DFT results

formula  symmetry  method  remark  excess enthalpy over a mechanical mixture of P1 GaSe2 and P1 GaS2 [meV atom⁻¹]
Ga4Se3S5  P1  DFT-LDA  doubtful: it includes the strain energy of another functional's geometry  2.116